- monoclinic (P21/c) Hf0.5Zr0.5O2 with Te on 6.25% of the cation sites, stress-free, one quasi-random Hf15Zr15Te2O64 cell: r2SCAN+rVV10 β 99.2 °, volume per cation site 35.09 Å3